DFT results

interstitial N at the coincidence interface of B20 CoSi(001) with Ta-terminated WC-type TaN(0001), one solute atom per 1.54 nm², matched at 8:21 surface cells, rotated by 0°, TaN strained by -0.5% and -1.5%; RPBE (remark: the same calculation in r2SCAN missed its lab check; an idealized interface, with no sites tried inside the TaN; the interface was relaxed in a higher electronic state; the host has moments that may be an artifact; the conductor would break within itself first); Rice-Wang change in the work of separation per solute atom (negative if embrittling) (solute on the CoSi fracture surface): 0.77 eV
fluorinated β-Ga<sub>2</sub>O<sub>3</sub>(010), θ(F) = 11.6 nm⁻², reaction Ga(CH3)3* → Ga vacancy + Ga(CH3)3(g) at a top Ga atom (originally bonded to 3 F and 2 O), A = 1.37 nm² per surface cell; ωB97M-V//r2SCAN+rVV10 (remark: not checked against measurements; a state may be metastable; the surface is metastable, as it has a lower form); desorption energy of the etch product: 2.55 eV
one bismuth atom on free-standing monolayer 1H-TaS<sub>2</sub> with oxygen in place of one sulfur of the upper face, adatom binding site reached from the lower side; rev-vdW-DF2; Bader charge of Bi: 0.97 e; Hirshfeld moment of Bi: 0.00 μB; net spin moment: 0 μB; shortest Bi-S distance: 2.61 Å; shortest Bi-Ta distance: 3.14 Å
hydroxylated α-Al<sub>2</sub>O<sub>3</sub>(0001) surface (15.3 bridging OH nm⁻²), reaction O-H* + O-SiH2(NHtBu)* → (O)2SiH2* + tBuNH2 (later ligand exchange; following O-H* + SiH2(NHtBu)2 → O-SiH2(NHtBu)* + tBuNH2; the grafted Si is bonded to one O of the surface), lateral cell area of 1.37 nm²; transition-state theory on RPBE//r2SCAN+rVV10 (remark: r2SCAN+rVV10 missed its lab check on barriers; a higher saddle may lie on the way); log10 of the rate constant of crossing the barrier in s⁻¹ (100 °C): -0.2; log10 of the rate constant of crossing the barrier in s⁻¹ (200 °C): 2.4; log10 of the rate constant of crossing the barrier in s⁻¹ (300 °C): 4.1; log10 of the rate constant of crossing the barrier in s⁻¹ (400 °C): 5.3
dissociative ionization of gaseous WSF<sub>4</sub> into WSF<sub>3</sub> + F⁺ + 2 e⁻ by electron impact; PBE0-D3(BJ)//ωB97X-D3(BJ) (remark: not checked against measurements); thermochemical threshold energy at 0 K: 22.73 eV
amorphous oxide of In and Ga in the atomic ratio 3:1, O atom (bonded to 4 In; 3.27 Å from the defect) at an O vacancy (charge 0; the missing O was bonded to 3 In; nearest metals In at 1.7 Å, In at 2.0 Å, In at 2.1 Å, In at 3.7 Å and In at 3.7 Å); r²SCAN (remark: not checked against measurements; a learned potential made the glass; the structure isn't a minimum in HSE06; it may ionize in a larger cell; with the core hole its sign may differ); initial-state O 1s binding-energy shift (relative to its element's mean in the defect-free film): 0.14 eV; initial-state O 1s binding-energy shift (relative to the same atom without the defect): 0.00 eV
Chevrel-phase NaMo<sub>6</sub>Se<sub>8</sub>, r2SCAN-optimized geometry; LAK; mean Fermi velocity: 1.71 ×10⁵ m/s
monoclinic HfO2 (P21/c), Al on Hf's site, charge -1, C1 symmetry, atom: the defect's Al, with 6 O as neighbours; PBEsol at r2SCAN's lattice; single-atom (Einstein) wavenumber (stiffest axis, with all other atoms held): 386 cm-1
a-SiO<sub>2</sub> with a surface OH coverage of 4.1 per nm², H2O adsorbed on a full inhibitor layer of ethanol (bound by EtOH + OH* → C2H5O* + H2O; 3.4 per nm²), slab cell with a surface area of 1.45 nm²; transition-state theory on HSE06-D3(BJ)//r2SCAN+rVV10 (remark: r2SCAN+rVV10 missed its lab check on layers' densities and losses; one patch of a glass that a learned potential made; the slab has a lower form); Arrhenius activation energy of molecular desorption (250 °C): 0.42 eV; log10 of the rate constant of molecular desorption in s⁻¹ (150 °C): 11.4; log10 of the rate constant of molecular desorption in s⁻¹ (250 °C): 12.4; log10 of the rate constant of molecular desorption in s⁻¹ (350 °C): 13.1
bare Mo(110) slab, one impact of a neutral 5 eV H atom, at normal incidence, aiming point 0.1 Å from the highest Mo atom, line of incidence 0.10 Å from surface Mo and 1.47 Å from Mo at a depth of 2.1 Å, substrate at 0 K, when the force on the projectile peaks; RPBE on r2SCAN geometries (remark: not checked against measurements; one trajectory, not a mean; leaves out the loss to the electrons, which may be larger); potential energy (relative to the slab at rest and the projectile far away): 5.16 eV
Heusler YPd<sub>2</sub>Sn, r2SCAN-optimized geometry; r2SCAN + Boltzmann transport with a constant mean free path (remark: this method missed its lab check; the lattice has imaginary phonons at 295 K in one or more functionals); ordinary weak-field Hall coefficient at 295 K (negative if electron-like): 3.56 ×10⁻¹⁰ m³/C
(Ca, Ta)-codoped w-GaN with Ca on 16.7% and Ta on 8.33% of cation sites, zero stress, one Ga<sub>36</sub>Ca<sub>8</sub>Ta<sub>4</sub>N<sub>48</sub> special quasirandom structure (SQS); r²SCAN (remark: the same calculation in HSE06 missed its lab check); calculated band gap (counting any defect levels): 1.69 eV
isolated system of one neutral beryllium atom and one neutral nickel atom, in the lowest electronic state located; scalar-relativistic r2SCAN; energy of the next electron configuration found above the lowest (0.35 Å apart): 0.03 eV; energy of the next electron configuration found above the lowest (0.4 Å apart): 0.05 eV; energy of the next electron configuration found above the lowest (0.45 Å apart): 0.06 eV; energy of the next electron configuration found above the lowest (0.5 Å apart): 0.08 eV; energy of the next electron configuration found above the lowest (0.6 Å apart): 0.08 eV; energy of the next electron configuration found above the lowest (0.7 Å apart): 0.27 eV
chlorine-passivated silicon (001) 2×1 surface with one buried P atom just under the reaction site, reaction SiH4(g) + Cl* → H* + SiH3Cl(g) (exchange with a surface group; the two bonds swap partners) at a surface Si atom, lateral cell area of 2.36 nm²; transition-state theory on rev-vdW-DF2//r2SCAN+rVV10 (remark: not checked against measurements); log10 of the rate of crossing the barrier in s⁻¹ (from the gas at 1 Torr, per free site, 400 °C): -7.4; log10 of the rate of crossing the barrier in s⁻¹ (from the gas at 1 Torr, per free site, 600 °C): -5.0; log10 of the rate of crossing the barrier in s⁻¹ (from the gas at 1 Torr, per free site, 800 °C): -3.4; log10 of the rate of crossing the barrier in s⁻¹ (from the gas at 1 Torr, per free site, 1000 °C): -2.3
RuTi (Pm-3m), H trapped at a vacancy of Ti, H next to 2 Ru and 2 Ti; RPBE on rescaled r2SCAN geometries (remark: not checked against measurements); binding energy of interstitial H to the vacancy (positive if they attract, without zero-point energy): 0.81 eV
gaseous RhHCl2, name: dichlorohydridorhodium; ωB97M-V without VV10//ωB97X-D3(BJ) (remark: a ground state's spin is unsure); dipole moment: 0.21 D
cubic indium oxide, S<sub>O</sub> defect, N↑ − N↓ equivalent to 0 μB at q = +2 and 1 μB at q = +1; HSE06 (remark: one charge is never the lowest (negative U); from an extrapolated curve; such values missed their lab check); relaxation energy (charge +1, from the geometry of charge +2): 1.98 eV; Huang Rhys factor (charge +1, from the geometry of charge +2): 78
gas-phase reaction Sc(iPr)3 → Sc(iPr)2 + iPr; a collision-limit estimate on ωB97M-V//PBE0-D3(BJ) (remark: not checked against measurements); log10 of an upper bound on the high-pressure rate constant in s⁻¹ (200 °C): -9.8; log10 of an upper bound on the high-pressure rate constant in s⁻¹ (300 °C): -4.6; log10 of an upper bound on the high-pressure rate constant in s⁻¹ (400 °C): -1.0
low-density a-InGaZnO<sub>4</sub> model with ρ = 5.53 g·cm⁻³, In atom (bonded to 5 O at 2.06 to 2.40 Å), quenched sample no. 6, free of defects; r²SCAN (remark: such values missed their lab check, which had only other elements; a learned potential made the glass); quadrupole coupling C_Q of ¹¹⁵In: -310 MHz; field-gradient asymmetry η: 0.80
gaseous TiF2Cl2, name: dichlorodifluorotitanium; ωB97M-V//ωB97X-D3(BJ) (remark: not checked against measurements); adiabatic ionization energy: 11.59 eV; vertical electron affinity: 1.89 eV; adiabatic electron affinity: 2.67 eV; anion vertical detachment energy: 3.32 eV
the gas-phase dissociative electron attachment e⁻ + Si(allyl)F3 → SiF3 + allyl⁻; ωB97M-V//ωB97X-D3(BJ) (remark: not checked against measurements); thermochemical threshold energy at 0 K: 3.19 eV
a-Si<sub>2</sub>N<sub>2</sub>O with NH<sub>2</sub>, OH and NH surface densities of 1.7, 3.4 and 3.4 nm⁻², reaction O-H* + PH3 → O-PH2* + H2, surface cell area 1.18 nm², p = 10 Pa; transition-state theory on ωB97M-V//r2SCAN+rVV10 (remark: r2SCAN+rVV10 missed its lab check on sticking probabilities; its edge-sharing tetrahedra may be unusually reactive; one patch of a glass that a learned potential made; the slab has a lower form; with estimated vibrations); log10 of the rate constant of the reaction from the adsorbed state in s⁻¹ (250 °C): -16.3
*SiF<sub>3</sub>CH<sub>3</sub> → *SiF<sub>2</sub>CH<sub>3</sub> + *F on TaSi<sub>2</sub>(10-12) (Si-terminated); r2SCAN+rVV10//rev-vdW-DF2 (remark: the same calculation in rev-vdW-DF2 missed its lab check); activation barrier from the adsorbed reactant: 0.86 eV; energy of the transition state relative to the gas-phase reactant: 0.52 eV
TiC(001)/P4mm-KNbO<sub>3</sub>(001)/TiC(001) capacitor under short-circuit boundary conditions, 16 cation planes thick, ending in NbO2 below and KO above, rock-salt TiC strained to fit the film, abrupt single-domain model, polarized away from the top interface, planes counted from the interface that the polarization points away from; r2SCAN+rVV10 (remark: not checked against measurements; the electrode is strained by up to 8.1%); density of states at the Fermi level in cation plane 1: 0.00040 per eV per cation; density of states at the Fermi level in cation plane 2: 0.0014 per eV per cation; density of states at the Fermi level in cation plane 3: 4.6e-05 per eV per cation; density of states at the Fermi level in cation plane 4: 0.0041 per eV per cation; density of states at the Fermi level in cation plane 5: 0.00013 per eV per cation; density of states at the Fermi level in cation plane 6: 0.015 per eV per cation